First-principles data

formula	case	method	remark	Si–C distance between the reacting atoms in the transition state [Å]	In–O distance between the reacting atoms in the transition state [Å]	Si–O distance between the reacting atoms in the transition state [Å]	reacting In-C distance at the transition state, shortest of 5 [Å]	reacting In-C distance at the transition state, longest of 5 [Å]
amorphous SiO2 with 4.1 OH per nm²	reaction O-[C3H9Si]* + InCp → O-In* + [C3H9Si]C5H5 (InCp = (cyclopentadienyl)indium) at a full inhibitor layer of (dimethylamino)trimethylsilane (bound by SiMe3(NMe2) + H* → SiC3H9* + C2H7N; 2.8 per nm²), less one molecule per cell,, 1.45 nm² cell	r2SCAN+rVV10	one patch of a glass that a learned potential made; the slab has a lower form	2.36	2.46	2.04	2.70	3.10